{"compound": "reaction Al(C2H5)3* → Al(C2H5)2* + C2H5* on Al-terminated γ-TiAl(110) precovered with 8.8 CH3 per nm²", "system": "periodic surface cell of 1.37 square nanometres", "method": "harmonic transition-state theory on r2SCAN+rVV10//rev-vdW-DF2", "remark": "the same calculation in rev-vdW-DF2 missed its lab check on clean surfaces' barriers; the surface itself rearranges; the layer has a lower arrangement that the search missed; the search may have missed a lower arrangement of the layer; may include a further rebuilding of the surface; the layer is metastable; the slab's lower magnetic state isn't used; may be too fast, as any rise to the separated fragments isn't counted", "log10 of the forward rate constant in s⁻¹ (200 °C)": -3.9, "log10 of the forward rate constant in s⁻¹ (300 °C)": -1.4, "log10 of the forward rate constant in s⁻¹ (400 °C)": 0.3}
{"compound": "aqueous conversion of [CeF2(H2O)7]²⁺ (tricapped trigonal prismatic, singlet) to [CeF2(H2O)6]²⁺ (dodecahedral, singlet)", "system": "reaction balanced with liquid water", "method": "ωB97M-V/SMD//B3LYP-D4 with no outer waters", "remark": "not checked against measurements", "standard Gibbs energy change at 25 °C [kJ/mol]": -20.6}
{"compound": "loss of one O atom from adsorbed MoO2F2 to the Mo(110) surface, leaving MoOF2* and O*, at a CO precoverage of 10.7 per nm²", "system": "periodic surface cell of 1.12 square nanometres", "method": "optB88-vdW//rev-vdW-DF2", "remark": "the same calculation in rev-vdW-DF2 missed its lab check on clean surfaces' barriers; the layer rearranges into a higher form than its reference, and a lower one may exist; any barrier to entering the layer is left out", "energy of the transition state relative to the gas-phase reactant [eV]": -1.13}
{"compound": "(101) surface of α-cristobalite SiO2 with 4.9 Q³ silanols/nm²", "system": "band of the C-H stretch of CH2 bonded to C and N (the 3rd highest in wavenumber of 3 such; 2 modes per cell) at the reacting site after the step O-H* + SiMe3(NC4H8) → O-SiMe2(NC4H8)* + CH4, slab model with a cell area of 1.6 nm²", "method": "PBEsol", "remark": "not checked against measurements; the product may have lower forms; rough, from few k-points", "infrared intensity (per cell, summed over both in-plane directions) [km/mol]": 24}
{"compound": "a single Ge adatom on Ag(111)", "method": "r2SCAN+rVV10", "remark": "not checked against measurements", "adsorption energy from the free atom (negative if bound) [eV]": -3.025}
{"compound": "anatase TiO2", "space_group": "I41/amd", "system": "vanadium (V, which isn't a vacancy) on Ti's site, net spin 1 μB at charge +2 and 0 μB at charge +1", "method": "HISS + one-dimensional multiphonon theory with HSE06 coupling", "remark": "the same atoms are lower as another defect; other routes probably dominate; such values missed their lab check badly, and real capture can be far faster", "direct multiphonon capture cross-section at 300 K (electron capture at charge +2) [cm²]": 5.1e-19}
{"compound": "α-aluminium oxide", "space_group": "R-3c, #167", "system": "Ta interstitial, charge +1, spin 1, about S6 symmetry, nucleus: Ta with 6 O at 2.15 Å and 2 Al at 2.30 Å, part of the defect and with the most spin", "method": "PBEsol on HSE06 geometries", "remark": "transition-metal guests' couplings missed their lab check; much of the isotropic part may be the PAW potential's error; the PAW potential made test molecules' isotropic parts too large; the orbital term is left out, and may be large; the isotropic part lacks core polarization", "isotropic ¹⁸¹Ta hyperfine coupling a [MHz]": -360}
{"compound": "Si40O40N18C10H14 model of amorphous SiOCN with 11 at.% hydrogen", "system": "reaction Si-O + HBr → Si-Br + H-O of one molecule with one Si-O bond, local geometry of one 1.67 Å bond selected for low product-state energy: target Si linked to 3 O and 1 C, outgoing O to 2 Si with a bridging angle of 153°", "method": "rev-vdW-DF2 on r2SCAN+rVV10 geometries", "remark": "not checked against measurements; the glass is a bond-switching model", "energy of the molecule beside the bond before it reacts (relative to the free gas and the empty glass) [eV]": -0.58}
{"compound": "SiMe4 adsorbed on bare TiN(111), ending in Ti", "system": "coverage 1.08 per nm², reacted: split into SiC4H7 (on Ti) and 5 × H (on Ti), 5 C-H bonds opened", "method": "vdW-DF2", "remark": "the same calculation in r2SCAN+rVV10 missed its lab check; other products may be lower", "reactive adsorption energy from the gas (negative if exothermic) [eV]": -7.22}
{"compound": "gas-phase dissociation Hf(vinyl)(NMe2)3⁺ → Hf(NMe2)3 + C2H3⁺", "method": "ωB97M-V//ωB97X-D3(BJ)", "remark": "not checked against measurements", "dissociation energy at 0 K [eV]": 5.26}
{"compound": "InGaZnO4", "space_group": "P2/m", "system": "N on O's site next to Sn on Ga's site, with its cations ordered, on the O site with 2 Ga + 2 Zn neighbours at a mean 2.03 Å, net spin 1 μB at charge +1 and 0 μB at charge 0, in a metastable form at charge 0", "method": "DD-r2SCAN + one-dimensional multiphonon theory with HSE06 coupling", "remark": "depends on where the coupling is taken; such values missed their lab check badly, and real capture can be far faster", "direct multiphonon capture cross-section at 300 K (hole capture at charge 0) [cm²]": 9.7e-18}
{"compound": "Mg and Zr co-doped wurtzite AlN (16.7% and 16.7% of cation sites, respectively)", "system": "uniform switching path through layered-hexagonal, (0001) film, ε_biax = -3%, one quasirandom Al32Mg8Zr8N48 cell", "method": "PBEsol", "remark": "not checked against measurements", "switching barrier [meV per formula unit]": 436.0, "energy of the reversed state relative to the start, with the dopants left in place [meV per formula unit]": -4.8, "spontaneous polarization (half the charge switched along c) [μC/cm²]": 131.9}
{"compound": "a single Bi adatom at an A step (with a square microfacet) of Re(0001)", "method": "transition-state theory on RPBE with r2SCAN+rVV10's prefactor", "remark": "the same calculation in r2SCAN+rVV10 missed its lab check on barriers; only a scale, as the barrier is under 3 kT", "rate per path of hopping on the terrace (25 °C) [s⁻¹]": 1.4e+11, "rate per path of hopping on the terrace (100 °C) [s⁻¹]": 1.9e+11, "rate per path of hopping on the terrace (250 °C) [s⁻¹]": 2.8e+11, "rate per path of hopping on the terrace (400 °C) [s⁻¹]": 3.5e+11}
{"compound": "amorphous InGaO_x (In/Ga = 2/1)", "system": "O atom (neighbours Ga at 1.91 Å (which has 4 O), In at 2.12 Å (5 O), In at 2.21 Å (5 O), In at 2.31 Å (6 O); 2.32 Å from the defect) at an O vacancy (charge 0; the missing O was bonded to 4 In; nearest metals In at 1.7 Å, In at 1.9 Å, In at 2.3 Å, In at 2.4 Å and Ga at 3.5 Å)", "method": "r2SCAN ΔSCF", "remark": "not checked against measurements; a learned potential made the glass; it may ionize in a larger cell", "core-level O 1s binding-energy shift (relative to its element's mean in the defect-free film) [eV]": 0.12}
{"compound": "Zn segregated to the coincidence interface between Cu(111) and N-terminated wurtzite AlN(000-1)", "system": "1 solute per 0.72 nm², 13:9 surface unit cell match, twist angle 13.9°, AlN strain -2.2% and -2.2%", "method": "r2SCAN", "remark": "this method missed its lab check; an idealized interface, with no sites tried inside the AlN; the cell's two interfaces act on each other across the thin layer; the conductor would break within itself first; the fracture surfaces are metastable; includes a transfer of charge that parted faces wouldn't have", "Rice-Wang change in the work of separation per solute atom (negative if embrittling) (solute on the AlN fracture surface) [eV]": -1.41, "change in the work of separation per area (solute on the AlN fracture surface) [J/m²]": -0.31}
{"compound": "bare Ir(111)", "system": "ordered monolayer of the thiol C10H5F17S (R-SH → RS* + ½ H2, R = 1H,1H,2H,2H-perfluorodecyl), 3.14 molecules per nm², 2 per cell", "method": "BEEF-vdW on rev-vdW-DF2 geometries", "remark": "this kind of calculation missed its lab check; such changes were mostly too negative", "change in work function on coating [eV]": -0.32}
{"compound": "Si-terminated Mo3Si(110) with one Mo atom 4.1 Å below the surface replaced by Rh", "method": "rev-vdW-DF2", "remark": "this method missed its lab check on pure metals", "substitution energy (Rh taken from solid Rh, Mo returned to solid Mo) [eV]": 0.59}
{"compound": "the reaction CH2N* → CH2* + N* on Al/Ru-terminated RuAl(110)", "method": "harmonic transition-state theory on rev-vdW-DF2", "remark": "this method missed its lab check on barriers", "log10 of the forward rate constant in s⁻¹ (200 °C)": -3.7, "log10 of the forward rate constant in s⁻¹ (300 °C)": -0.7, "log10 of the forward rate constant in s⁻¹ (400 °C)": 1.4, "log10 of the backward rate constant in s⁻¹ (300 °C, per site at unit coverages)": -1.8}
{"compound": "AlN(10-10) with 1 ML of OH on Al and 1 ML of H on N (1 ML = one per top-layer atom of that element)", "system": "surface O atom (bonded to Al, and to Ti of the adsorbate; level with the adsorbate-free surface's top heavy atom) beside the adsorbed product of the step O-H* + Ti(NMe2)4 → O-Ti(NMe2)3* + HNMe2, adsorbed at a surface density of 1.08 × 10¹⁴ per cm²", "method": "r2SCAN on r2SCAN+rVV10 geometries", "remark": "the surface is metastable, as it has a lower form; the product may have lower forms", "Bader charge of O (ground state) [e]": -1.39, "Bader charge of O (with the core hole, counting its charge) [e]": -0.83}
{"compound": "interstitial O near the interface of Al2O3 on cation-terminated In0.5Ga0.5As(001)", "system": "0.7 Å into the In0.5Ga0.5As from interface 2, the lower cation-terminated (001) face of In0.5Ga0.5As against Al2O3, bonded to 1 As + 1 In at charge +2, bonded to 1 Al + 1 Ga + 1 In at charge -2", "method": "HISS", "remark": "one site in one model; includes a wider rearrangement of the stack; the defect moves or rebonds away from this site; not converged with the cell's size; its depth differs with its charge; the same calculation in HSE06 missed its lab check", "effective correlation energy U (charge 0) [eV]": 1.71}
{"compound": "Si vacancy near the SiO2/4H-SiC(1-100) interface", "system": "2.1 Å into the 4H-SiC from interface 2, at a site bonded to 4 C, Fermi level at the VBM of 4H-SiC, against Si", "method": "HISS", "remark": "one site in one model; not checked against measurements", "formation energy (charge -1) [eV]": 10.03, "formation energy (charge -2) [eV]": 13.11, "formation energy (charge -3) [eV]": 16.76}
{"compound": "clean silicon (100) surface with p(2×2) dimer buckling", "system": "band of the antisymmetric deformation of CH3 bonded to N (mixed with the bend of CH bonded to two C and Hf; 12 modes per cell) at the reacting site after the step HfCp(NMe2)3 → Hf(C5H5)(NMe2)2* + NMe2*, slab model with a cell area of 1.2 nm²", "method": "r2SCAN+rVV10", "remark": "the product may have lower forms", "harmonic wavenumber (intensity-weighted mean) [cm-1]": 1473, "harmonic wavenumber with D in place of H [cm-1]": 1061}
{"compound": "AbA–BcB stacking of bilayer WSSe with its S-W-Se sheets in S-to-S contact", "system": "biaxial strain ε = -2%, site order: bottom to top, uppercase = anion", "method": "r2SCAN+rVV10", "remark": "not checked against measurements", "electron transfer from the lower layer to the upper [×10¹² cm⁻²]": 1.78}
{"compound": "C", "space_group": "Fd-3m", "system": "interstitial Ni, charge +1, 1 unpaired electron", "method": "r2SCAN", "remark": "rough, as its electronic state depends on the k-points; rough, as an atom is too loosely held to be harmonic", "on-site force constant of Ni (softest direction) [eV/Å²]": 18.7, "on-site force constant of Ni (intermediate direction) [eV/Å²]": 36.6, "on-site force constant of Ni (stiffest direction) [eV/Å²]": 59.3}